ScNiSn (P-62m); DFT-r2SCAN; unscreened Drude ħω_p: 3.03 eV; minimum Drude plasma frequency over polarization directions: 1.01 eV; energy of the lowest plasmon mode: 15.06 eV; solar absorptance at zero transmittance: 45 %; visible light transmittance of a 10 nm film: 21 %; spectral extent of optical hyperbolicity: 0.35 eV
barium palladium germanide BaPd₂Ge (Cmcm, No. 63); DFT-r2SCAN; unscreened Drude ħω_p: 3.87 eV; minimum Drude plasma frequency over polarization directions: 1.33 eV; energy of the lowest plasmon mode: 10.04 eV; solar absorptance at zero transmittance: 48 %; visible light transmittance of a 10 nm film: 38 %; spectral extent of optical hyperbolicity: 0.33 eV
Sc6Ni2Al (Immm); DFT-r2SCAN; unscreened Drude ħω_p: 1.52 eV; minimum Drude plasma frequency over polarization directions: 1.26 eV; energy of the lowest plasmon mode: 13.48 eV; −Re(ε)/Im(ε) at a wavelength of 633 nm: 0.17; solar absorptance at zero transmittance: 42 %; visible light transmittance of a 10 nm film: 28 %
Tm-Be compound TmBe₁₃ (Fm-3c, No. 226); DFT-r2SCAN; unscreened Drude ħω_p: 4.25 eV; energy of the lowest plasmon mode: 17.88 eV; solar absorptance at zero transmittance: 46 %; visible light transmittance of a 10 nm film: 27 %; interband ε2 averaged over 800–2500 nm: 18
CaNiAlSi2 (I-4m2); DFT-r2SCAN; unscreened Drude ħω_p: 4.31 eV; minimum Drude plasma frequency over polarization directions: 3.57 eV; energy of the lowest plasmon mode: 16.17 eV; interband transition threshold: 0.32 eV; solar absorptance at zero transmittance: 51 %; visible light transmittance of a 10 nm film: 28 %
copper palladium selenide CuPd₅Se₈ (F-43m, No. 216); DFT-r2SCAN; unscreened Drude ħω_p: 2.47 eV; energy of the lowest plasmon mode: 18.71 eV; −Re(ε)/Im(ε) at a wavelength of 633 nm: 0.21; solar absorptance at zero transmittance: 43 %; visible light transmittance of a 10 nm film: 25 %; interband ε2 averaged over 800–2500 nm: 31
SmNi4Sn2 (I4/mcm); DFT-r2SCAN; unscreened Drude ħω_p: 3.60 eV; minimum Drude plasma frequency over polarization directions: 3.24 eV; energy of the lowest plasmon mode: 14.10 eV; −Re(ε)/Im(ε) at a wavelength of 633 nm: 0.08; solar absorptance at zero transmittance: 46 %; visible light transmittance of a 10 nm film: 32 %
Ti4MoAu3 (P4/mmm); DFT-r2SCAN; unscreened Drude ħω_p: 3.95 eV; minimum Drude plasma frequency over polarization directions: 2.89 eV; energy of the lowest plasmon mode: 11.71 eV; solar absorptance at zero transmittance: 42 %; visible light transmittance of a 10 nm film: 22 %; spectral extent of optical hyperbolicity: 0.00 eV